{"compound": "orthorhombic rubidium sulfide (Rb2S3)", "space_group": "Cmc2_1, orthorhombic", "system": "+0.5% biaxial strain in the (100) plane", "method": "GLLB-SC", "remark": "doubtful", "reciprocal of the direction-averaged inverse hole effective mass [m_0]": 4.641}
{"compound": "L10 NiFe", "system": "at 15 GPa", "method": "PBEsol", "calculated band gap [eV]": 0.0}
{"compound": "Sn2GeSeTe2", "space_group": "P3m1", "method": "PBE", "volume per atom [Å^3/atom]": 30}
{"compound": "RbCl", "space_group": "Pm-3m", "system": "+1.2% uniaxial strain along [110]", "method": "PBEsol", "calculated direct band gap [eV]": 4.989, "expt.": "unstrained RbCl (NaCl type, Fm-3m): band gap 8.2 eV"}
{"compound": "tetragonal hafnium tungsten oxide (HfWO4)", "space_group": "P4/mmm, tetragonal", "method": "PBE", "electronic DOS in a window of about ±0.2 eV centered on the Fermi energy [states/eV per atom]": 0.693}
{"compound": "tin magnesium oxide (SnMgO2)", "system": "2D slab", "method": "PW91", "remark": "doubtful", "valence band maximum below the vacuum level [eV]": 3.8}
{"compound": "tetragonal ordered Cd0.5Zn0.5S", "space_group": "P-4m2, tetragonal", "system": "on the lattice of CdZnSe2", "method": "PBEsol", "C33 [GPa]": 59.31, "C44 [GPa]": 31.68, "Poisson's ratio (Voigt–Reuss–Hill average)": 0.214, "polycrystalline P-wave velocity [km s⁻¹]": 4.106, "transverse elastic wave velocity in the polycrystal [km s⁻¹]": 2.477, "Debye temperature from elastic constants [K]": 278.7}
{"compound": "In2GaAlO6", "space_group": "P-6m2", "system": "+3.6% biaxial strain in the (0001) plane, other dimensions held", "method": "PBEsol", "average nearest-neighbour interatomic distance [Å]": 2.003, "minimum first-shell coordination distance d_min of In [Å]": 2.234, "longest In–X distance (X = first-shell neighbor) [Å]": 2.235}
{"compound": "tetragonal lead scandium niobium oxide (Pb2ScNbO6)", "space_group": "P4/mmm, tetragonal", "method": "SevenNet-l3i5 (machine-learned potential)", "volume per atom [Å^3/atom]": 14}
{"compound": "stannite Cu2MnSnSe4", "method": "MACE-MPA-0 (machine-learned potential)", "volume per atom [Å^3/atom]": 24}
{"compound": "monoclinic scandium indium aluminum nitride (Sc3In2AlN6)", "space_group": "C2/m, monoclinic", "method": "PBEsol", "ΔEf [eV/atom]": -1.2}
{"compound": "rhombohedral MgSb2TiS6", "space_group": "R3, rhombohedral", "method": "PBE", "ΔEf [eV/atom]": -0.9}
{"compound": "monoclinic ordered YSc0.5In0.5N2", "space_group": "C2/m, monoclinic", "system": "-2.4% uniaxial strain along [001]", "method": "PET-MAD-S 1.6+D3(BJ) (machine-learned potential)", "E_strain [meV atom⁻¹]": 6.657, "applied uniaxial stress (σ > 0 for tension) [GPa]": -6.790}
{"compound": "orthorhombic ordered Mg0.5Cd0.5SnSe2", "space_group": "Cmmm, orthorhombic", "system": "+1.6% uniaxial strain along [001]", "method": "SevenNet-l3i5 (machine-learned potential)", "volume per atom [Å^3/atom]": 25}
{"compound": "monoclinic indium gallium nitride (In2GaN3)", "space_group": "Cm, monoclinic", "method": "PBE", "Debye temperature from elastic constants [K]": 430.4}
{"compound": "CuPt-ordered In0.5Ga0.5As", "space_group": "R3m, rhombohedral", "system": "+2.4% biaxial strain in the (0001) plane", "method": "PBEsol", "E_strain [meV atom⁻¹]": 10.80, "mean biaxial stress (tension positive) [GPa]": 2.832}
{"compound": "rhombohedral scandium titanium bismuth oxide (Sc2TiBiO6)", "space_group": "R3, rhombohedral", "method": "MACE-MPA-0 (machine-learned potential)", "ΔEf [eV/atom]": -2.9}
{"compound": "Mo2SSe2Te", "space_group": "P3m1", "method": "PBE0@PBE", "calculated direct band gap [eV]": 2.087}
{"compound": "wurtzite SiC", "system": "-1.5% uniaxial strain along [11-20], other dimensions held", "method": "PBEsol", "E_strain [meV atom⁻¹]": 3.794, "applied uniaxial stress (σ > 0 for tension) [GPa]": -7.853}
{"compound": "orthorhombic AsTaF8", "space_group": "Cmmm, orthorhombic", "system": "at 1 GPa", "method": "optB88-vdW", "remark": "doubtful: the result may have an error that comes from the set-up or the analysis", "average electron effective mass [m_0]": 1.74}
{"compound": "rhombohedral intermetallic MoRu", "space_group": "R-3m, rhombohedral", "method": "PBE", "electronic DOS in a window of about ±0.2 eV centered on the Fermi energy [states/eV per atom]": 1.031, "average Fermi velocity [10⁵ m/s]": 5.451}
{"compound": "rhombohedral ordered Sc0.6In0.4N", "space_group": "R-3m, rhombohedral", "system": "-1.6% biaxial strain in the (0001) plane", "method": "PBEsol", "remark": "doubtful: the differences between the cells may be largely numerical noise or rounding", "reciprocal of the direction-averaged inverse hole effective mass [m_0]": 0.396}
{"compound": "Ta2AuAg", "space_group": "Pmmm", "method": "WC", "volume per atom [Å^3/atom]": 17}
{"compound": "Cu2CdSnO4", "space_group": "P-3m1", "method": "r2SCAN", "volume per atom [Å^3/atom]": 14}